[DFT (PBEsol)] InI (C2/c), Cd substituting for In, 1 in 14: substitution energy = 0.8 eV
[DFT (PBE)] MoSSe (P-6m2), neutral Li interstitial, 36-atom cell, from the pure elements (remark: doubtful: it includes the strain energy of another functional's geometry): energy of formation = -0.7 eV
[DFT (PBEsol)] ordered Mg₀.₅Zn₀.₅O (010) (Pmc2₁), t_film = 16.8 Å: EA = 3.5 eV
[DFT (PBE)] scheelite LuVO₄: a = 4.994 Å, unit-cell parameter c = 11.04 Å, density ρ = 6.996 g/cm^3, nearest-neighbor distance averaged over all atoms = 1.834 Å, Lu–neighbour distance averaged over the 8 closest atoms = 2.324 Å; vs observed: LuVO4 (zircon type, I41/amd): density 6.23 g/cm³
[PET-OMAD-S (machine-learned potential)] marcasite-type OsP₂ (Pnnm): formation energy per atom = -0.6 eV per atom; vs observed: formation enthalpy -31.5 kcal/mol, or -0.455 eV/atom (298 K)
[DFT (PBEsol)] BaInBO3F2 (P-62c), substitutional Zn impurity at the B site, 1 out of 6: total spin moment per cell = 1 Bohr magnetons, maximum site-projected spin moment = 0.174 Bohr magnetons
[DFT-LDA] YSn3 (Pm-3m), (111) surface, 5.3 Å film: γ_surf = 0.7 J m⁻²
[PET-OMat-S (machine-learned potential)] NiCu₂Al₃ (P3̄m1) (remark: without LO-TO splitting): ω_max(Γ) = 322 cm⁻¹
[DFT (PBEsol)] Na₃AsS₄ (001) (I4̄3m), t_film = 7.0 Å: computed VBM–CBM gap = 2.1 eV
[DFT (PBE)] ordered Cd₀.₂₅Zn₀.₇₅O (P3m1), neutral V_Cd center, 32-site supercell, all Δμ = 0 relative to the elemental phases: energy of formation = 4.2 eV
[AM05] ordered ZrGe₀.₅Si₀.₅O₄ (I4̄): volume = 10 Å³/atom
[DFT (PBE)] InGa7Sb8 (Cm), close pair: pairwise interaction energy ΔE_int (positive = repulsive) = -0.023 eV
[DFT (PBEsol)] BaAg2TiSe4 (I222), (001) surface, 12.6 Å film: computed minimum direct band gap = 0.708 eV
[DFT (r2SCAN)] GaAl2Sb3 (I-4m2), Se substituting for Sb (next to 4 Al), 1 in 15: substitution energy = 0.1 eV
[DFT (PBE)] SnSiO4 (P2), N substituting for O (site 2 of 6), 4.17% N: avg. dopant–NN distance = 1.797 Å, change in average atomic volume = -0.789 %
[HSE06@PBE] Mg3Cd3S3Te2Se (P31m), (10-10) surface, 19.5 Å film: EA = 4.2 eV